When the reaction Hf(N(CH3)2)3(NH2)* + H* → Hf(N(CH3)2)2(NH2)* + HN(CH3)2* on Hf/N-terminated HfN(100) is calculated with RPBE//rev-vdW-DF2 (remark: a much lower path may exist), the reaction barrier referenced to the separately adsorbed reactants is 2.39 eV.

We ran rev-vdW-DF2 on the surface step NH₃* + I* → NH₂* + HI* on the (111) face of molybdenum (remark: this method missed its lab check; the barrier may be too low, as DFT didn't follow the whole path; the saddle is mainly another motion than the bond's breaking) and found that its reaction barrier referenced to the separately adsorbed reactants is 2.39 eV.

We ran RPBE//rev-vdW-DF2 on the reaction HI* + Cl* → HCl* + I* on Ir(111) precovered with 7.8 Cl per nm² (1.03 nm² cell) (remark: the layer rearranges into a higher form than its reference, and a lower one may exist; the barrier may be too high, as the path starts above the reactants' lowest state; the search may have missed a lower arrangement of the layer) and found that its reaction barrier referenced to the separately adsorbed reactants is 1.11 eV and its reverse barrier referenced to the products adsorbed separately is 2.39 eV.

We ran RPBE//rev-vdW-DF2 on the conversion of adsorbed Al(CH₃)₃Cl and adsorbed RuCl(CO)₃ into adsorbed Ru(CH₃)Cl(CO)₃ and adsorbed Al(CH₃)₂Cl on Al/Ru-terminated RuAl(110) (remark: the barrier may be far too high, as the path may not begin at the reactant's lowest pose; only an estimate, as no saddle converged) and found that its reaction barrier referenced to the separately adsorbed reactants is 0.71 eV.

When the conversion of surface-bound Al(CH₃)₂ and WBr₅ into surface-bound Al(CH₃)₂Br and WBr₄ on W(110) is calculated with RPBE//rev-vdW-DF2 (remark: the saddle is mainly another motion than the bond's breaking; a reactant or product has no intact minimum; further bonds break past the saddle), the reaction barrier referenced to the separately adsorbed reactants is 0.30 eV.

We ran rev-vdW-DF2 on the reaction Ru(dmpd)2* + H* → Ru(dmpd)* + Hdmpd* on Ru(0001) precovered with 10.1 H per nm² (1.59 nm² cell, Hdmpd: 2,4-dimethyl-1,3-pentadiene, dmpd: 2,4-dimethylpentadienyl) (remark: this method missed its lab check on clean surfaces' barriers; the barrier may be far too high, as the path may not begin at the reactant's lowest pose; the layer rearranges into a higher form than its reference, and a lower one may exist; the search may have missed a lower arrangement of the layer; the path may rise further; a lower path may have been missed; only an estimate, as no saddle converged) and found that its reaction barrier referenced to the separately adsorbed reactants is 1.25 eV.

When the NiCl₂* + H* → NiCl* + HCl* step on the (110) surface of NiAl, Al/Ni-terminated and precovered with 12.8 H per nm² (0.94 nm² cell) is calculated with rev-vdW-DF2 (remark: this method missed its lab check on clean surfaces' barriers; the layer rearranges into a higher form than its reference, and a lower one may exist), the reaction barrier referenced to the separately adsorbed reactants is 1.03 eV, the reverse barrier referenced to the products adsorbed separately is 0.28 eV and the ΔE_TS relative to the clean surface (gas-phase reference for both) is -0.13 eV.

When the reaction RhCp(CO)2* + O* → Rh(cyclo[CCHCHCHCH])(CO)2* + OH* on Rh(211) precovered with 7.9 O per nm² (1.78 nm² cell) is calculated with RPBE//rev-vdW-DF2 (remark: the layer rearranges into a higher form than its reference, and a lower one may exist; an adsorbate's ring lies on the surface, and has nearly left its metal; the barrier may be too high, as the path starts above the reactants' lowest state), the reaction barrier referenced to the separately adsorbed reactants is 1.90 eV.

When the reaction IrCl(CO)3* + H* → Ir(CO)3* + HCl* on Si-terminated IrSi(011) (axes b < a < c) precovered with 10.2 H per nm² (1.57 nm² cell) is calculated with rev-vdW-DF2 (remark: this method missed its lab check on clean surfaces' barriers; the layer rearranges into a higher form than its reference, and a lower one may exist; only an estimate, as no saddle converged), the reaction barrier referenced to the separately adsorbed reactants is 1.45 eV and the ΔE_TS relative to the clean surface (gas-phase reference for both) is 1.10 eV.

When the reaction HfCp2Cl2* + SiCl3* → HfCp2Cl* + SiCl4* on Si-terminated HfSi(210) (axes b < c < a) is calculated with optB88-vdW//rev-vdW-DF2 (remark: the same calculation in rev-vdW-DF2 missed its lab check; only an estimate, as no saddle converged; further bonds break past the saddle; the top lies below the separated reactants or products), the reaction barrier referenced to the separately adsorbed reactants is 1.40 eV.

We ran rev-vdW-DF2 on Al(CH₃)* + H* → Al* + CH₄* on the Al-terminated Ni₂Al₃(101̄1) surface (remark: this method missed its lab check) and found that its reaction barrier referenced to the separately adsorbed reactants is 1.81 eV.

We ran r²SCAN+rVV10//rev-vdW-DF2 on Ni(CH₂CHCH₂)₂* + H* → Ni(CH₂CHCH₂)* + CH₃CHCH₂* on Si-terminated NiSi₂(111) with a H precoverage of 7.8 per nm² (1.15 nm² cell) (remark: the same calculation in rev-vdW-DF2 missed its lab check on clean surfaces' barriers; the layer rearranges into a higher form than its reference, and a lower one may exist; the barrier may be too low, as DFT didn't follow the whole path; DFT didn't follow the whole path) and found that its reaction barrier referenced to the separately adsorbed reactants is 0.47 eV.

We ran RPBE//rev-vdW-DF2 on the reaction TiCpCl3* + Si* → TiCpCl2* + SiCl* on Si-terminated C54-TiSi2(111) precovered with 8.8 Si per nm² (1.82 nm² cell) (remark: the saddle has no imaginary mode on a rigid slab; the surface itself rearranges; the search may have missed a lower arrangement of the layer) and found that its reaction barrier referenced to the separately adsorbed reactants is 1.93 eV.

When the reaction of adsorbed Al(CH₃)₂Cl₂ with adsorbed ZrCl₃ to adsorbed Zr(CH₃)Cl₃ and adsorbed Al(CH₃)Cl₂ on Al-terminated D0₂₃-ZrAl₃(110) is calculated with RPBE//rev-vdW-DF2 (remark: the saddle is only one stage's, and another may be higher; DFT didn't follow the whole path), the reaction barrier referenced to the separately adsorbed reactants is 0.79 eV.